1. Sr2Ag3In (space group Cm): the learned potential PET-MAD (at r2SCAN's structures) formation energy by a learned potential -0.355 eV per atom, height above the mixture of other formulas by a learned potential 22 meV per atom, pressure by a learned potential at DFT's cell 0.0 GPa